compound  symmetry  method  result
InGaS3  P1  r2SCAN+rVV10  Ga–S nearest-neighbor distance 2.21 Å; In–S nearest-neighbor distance 2.45 Å
Rb2Zn2AsP  P-6m2  DFT-HSE06  calculated energy band gap 1.2 eV
MgGa2SiAs4  I-42m  DFT-r2SCAN  C11 108 GPa; C12 48.6 GPa; C13 51.8 GPa; C33 98.3 GPa; C44 51.9 GPa; C66 48.4 GPa
AgGa2AsSe2  I-4m2  r2SCAN+rVV10 shifted to the HSE06 gap  ordinary-ray index of refraction at a wavelength of 589 nm 3.07; refractive index n in the crystallographic c direction at λ = 589 nm 3.29
CaYRu4  F-43m  r2SCAN+SOC  orbital magnetic moment of yttrium with spins along the a axis -0.003 μ_B; orbital magnetic moment of ruthenium with spins along the a axis 0.049 μ_B
YCo3Ga2  P6/mmm  DFT-r2SCAN  occupation n_4d per Y atom 2.2; occupied Y 4d band centre relative to EF -2.71 eV; occupation n_3d per Co atom 7.8; occupied Co 3d band centre relative to EF -2.35 eV; occupation n_4s per Ga atom 1.1; occupied Ga 4s band centre relative to EF -7.31 eV
BaSn2Te3  C2/c  r2SCAN+rVV10 shifted to the HSE06 gap  refractive index n along [010] at λ = 589 nm 4.02; refractive index n in the crystallographic c direction at λ = 589 nm 5.47; RI (589 nm, ⊥ bc plane) 5.31
InBO2  P41  DFT-HSE06  calculated minimum direct energy gap 2.13 eV; calculated band gap with SOC 2.01 eV
SrPdBr4  I-4m2  r2SCAN+rVV10  ΔE_hull 78 meV/atom; cohesive energy Ec 3.39 eV/atom; D_calc 4.39 g/cc
ScMn3Si2  P6/mmm  DFT-r2SCAN  orbital-resolved DOS at EF for Sc 3d (eV⁻¹ per Sc atom) 0.50; orbital-resolved DOS at EF for Mn 3d (eV⁻¹ per Mn atom) 0.53; orbital-resolved DOS at EF for Si 3p (eV⁻¹ per Si atom) 0.13
YAu4In  Cmmm  DFT-r2SCAN  plasma frequency 4.93 eV; square root of the mean-square Fermi velocity 7.17 ×10⁵ m/s; ρλ 15.6 ×10⁻¹⁶ Ω m²; lowest plasma frequency ωp 4.73 eV; ħω_p (max) 5.25 eV; product of bulk resistivity and mean free path (ρ0λ) along the optimal axis 13.0 ×10⁻¹⁶ Ω m²
TlCoF4  C2/c  r2SCAN+U  calculated energy band gap 1.8 eV